Simulation summary

According to r²SCAN, an O atom (of a hydroxyl; neighbours Ga at 1.84 Å (which has 4 O), Ga at 1.99 Å (3 O); H at 1.017 Å; 1.02 Å from the defect) at interstitial H (charge -1; as a hydroxyl; nearest metals Ga at 2.4 Å, Ga at 2.4 Å, Zn at 2.5 Å, In at 3.1 Å and In at 3.2 Å) in a-InGaZnO4 model prepared by cooling at 3 K/ps (remark: not checked against measurements; a learned potential made the glass; metals trap two of the electrons, and in HSE06 such forms are almost never as stable as charge +1; includes a lasting rearrangement of the glass; without the cell's charged background, about 0.2 eV higher per unit of positive charge; with the core hole its sign may differ) has an initial-state O 1s binding-energy shift (relative to its element's mean in the defect-free film) of 0.58 eV and an initial-state O 1s binding-energy shift (relative to the same atom without the defect) of 0.32 eV.